Task: estimate the r2SCAN result for Cr1 Mg1 Se2 (P4/mmm, #123) (for T = 600 K) (remark: metallic, and in good metals electrons carry most of the heat; the lattice part leaves out scattering by electrons, so may be too high).
Answer: lattice thermal conductivity 3.2 W/(m K), isotopically pure lattice thermal conductivity 3.3 W/(m K), lattice thermal conductivity in 100 nm grains 2.3 W/(m K), lattice thermal diffusivity 1.6 mm²/s, isochoric heat capacity 2.08 MJ/(m³ K) and heat capacity weighted anharmonic linewidth percent of frequency 6.5

Task: estimate the r²SCAN+rVV10 result for As1 Cu1 Te3 (Cmc21, #36) (for T = 300 K).
Answer: cubic forces at classical thermal displacements percent of harmonic 24, four phonon percent of heat carrying phonons scattering 12 and tunnelling percent of conductivity 20

Task: estimate the r²SCAN+SOC result for MgAs4 (P41212) (remark: The undoped crystal's own electrons and holes change the coefficient by 10 μV/K or more up to 10¹⁸ per cm³ at 900 K, and the second set's often at heavier doping and lower temperature too. Those values hang on the gap, and on giving electrons and holes the same relaxation time. r2SCAN usually makes a gap too narrow. HSE06 gives these bands a gap of 1.45 eV).
Answer: undoped conductivity over relaxation time (600 K) 0.00015 ×10¹⁸ per Ω m s and undoped conductivity over relaxation time (900 K) 0.011 ×10¹⁸ per Ω m s

Q: What does PBEsol give for Nb7P4 (C2/m)?
A: The superconducting temperature at other mu star (0.10) is 3.6 K and the superconducting temperature at other mu star (0.16) is 1.3 K.